Computed values

Q: What does HSE06 give for C substituting for N (site 4 of 4) in Ge2SiN4 in R3m (12.5% C)?
A: The calculated energy of the lowest unoccupied state relative to the highest occupied state is 0.000 eV.

Q: What does r2SCAN give for a sheet of ZrPt2Se2S4?
A: The conduction band minimum below the vacuum level is 4.79 eV.

Task: estimate the MACE-MPA-0 (machine-learned potential) result for Ni$_2$Co$_3$Si$_{10}$ in C2/m.
Answer: formation energy from the elements -0.46 eV/atom

Q: What does PBE give for a neutral missing Pt atom in PtBaSi in P2$_1$3 (24-site supercell)?
A: The average outward displacement of the defect's nearest neighbors is 0.141 angstrom and the largest atomic shift in the host crystal is 0.258 angstrom.

Q: What does PBEsol give for In substituting for Co in CoCO3 in R-3c (1 in 8) (remark: not the ground state)?
A: The M$_{tot}$ per cell is 20 μB and the maximum site-projected spin moment is 2.462 μB.

Task: estimate the PET-MAD-S 1.6+D3(BJ) (machine-learned potential) result for a sheet of 4H-PbI2 in P63mc (3 layers).
Answer: cleavage energy 0.19 J m-2

Q: What does PBE give for a (010)-oriented Al$_2$PAs surface in Cm (slab thickness = 4.0 Å)?
A: The calculated VBM–CBM gap is 2.09 eV.

Task: estimate the PBE result for Cl substituting for S (next to 3 Be and 1 Zn) in BeZnS2 in P3m1 (under -3% of biaxial strain in the (0001) plane, 1 in 18).
Answer: unit-cell edge length a 3.531 angstrom, c 6.165 angstrom, ⟨d⟩ from the doped site to its 4 NNs 2.405 angstrom and change in average atomic volume 0.808 %

Q: What does PBEsol give for Pb substituting for Sb (site 2 of 4) in Sb$_4$S$_3$Te$_3$ in P1 (1/12 substitution)?
A: The unit-cell edge length a is 4.075 angstrom, the unit-cell parameter b is 6.991 angstrom, the c is 10.23 angstrom, the ⟨d⟩ from the doped site to its 6 NNs is 3.055 angstrom and the change in average atomic volume is 1.156 %.

Q: What does PBE+D3(BJ) give for an atomically thin sheet of ZrHf$_2$S$_2$Se$_4$ in Cm (1L nanosheet)?
A: The average nearest-neighbour interatomic distance is 2.601 angstrom, the vertical distance between the top and bottom atoms is 3.259 angstrom, the unit-cell edge length a is 3.704 angstrom and the unit-cell parameter b is 19.22 angstrom.

Task: estimate the r2SCAN result for NiAs-type SnCu in P63/mmc (remark: doubtful: it includes the strain energy of another functional's geometry).
Answer: formation energy from the elements 0.01 eV/atom

Task: estimate the PBEsol result for a film with its surfaces parallel to the (10$\bar{1}$0) planes of NbMnAs$_2$ (thickness ≈ 9 Å).
Answer: magnetization M 0.85 μB/atom

Q: What does PBEsol give for the (10-10) surface of C14 Laves phase NbFe2 in P63/mmc (4.1 Å film)?
A: The E$_{surf}$ is 3.17 J m-2.

Task: estimate the PBEsol result for the (100) surface of NbWO4 in Cmmm (3.5 Å film).
Answer: density of states N(E) averaged over approximately E$_F$ ± 0.2 eV 0.604 states/eV per atom

Task: estimate the PBE result for a (11$\bar{2}$0)-oriented CuPt-ordered AlGaAs$_2$ surface (slab thickness = 4.0 Å).
Answer: ionization energy 5.46 eV

Task: estimate the LDA result for Ge$_2$Sb$_2$Se$_5$ in P$\bar{3}$m1 (remark: doubtful: the gap is so narrow that the bands may be inverted).
Answer: hole effective mass (harmonic mean over directions) 0.192 mₑ

Q: What does PBE+D3 give for a (100)-oriented Si$_2$CN$_4$ surface in Aea2 (slab thickness = 11.1 Å) (remark: doubtful: it includes the strain energy of another functional's geometry)?
A: The E$_{surf}$ is 1.32 J m-2.

Q: What does LAK give for a (11$\bar{2}$0)-oriented SnGe$_2$S$_3$ surface in P3m1 (slab thickness = 7.7 Å)?
A: The conduction band minimum below the vacuum level is 3.64 eV.

Q: What does LDA give for CsRbSnI6 in F-43m (remark: doubtful: the cell and its end members may not have kept one structure)?
A: The enthalpy of mixing ΔH$_{mix}$ from the Fm$\bar{3}$m end members Cs$_2$SnI$_6$ and Rb$_2$SnI$_6$ is 0.293 meV atom⁻¹.

Q: What does PBEsol give for neutral H in an interstitial position in SnAl$_2$Zn$_3$O$_8$ in Cm (28-site supercell)?
A: The calculated largest energy gap near the Fermi level is 1.272 eV and the calculated energy of the lowest unoccupied state relative to the highest occupied state is 0.000 eV.

Task: estimate the r2SCAN+D4 result for an atomically thin sheet of Sb$_4$SeS$_5$ in Cm (3 ML) (remark: doubtful).
Answer: ionization energy 5.14 eV

Task: estimate the PBE result for a (0001)-oriented D019 Co$_3$Mo surface (slab thickness = 6.1 Å).
Answer: workfunction 4.98 eV

Task: estimate the PBE result for In substituting for Sn in vacancy-ordered double perovskite rubidium hexabromostannate(IV) in Fm$\bar{3}$m (1/4 substitution).
Answer: energy of substitution 0.86 eV

Q: What does LDA give for GeBi$_2$Te$_4$ in R$\bar{3}$m?
A: The calculated VBM–CBM gap is 0.46 eV.
When it is measured, the band gap is 0.19 eV (trigonal).